Computed values

Calculations on Mg2CdZnO4 (No. 6) with MACE-MPA-0 (machine-learned potential) yield an atomic volume of 13 A^3/atom. With DFT-PBEsol, we obtain for Y2CoAgBi2 (No. 160) ((0001) in-plane biaxial strain of +1%) an atomic volume of 24 A^3/atom.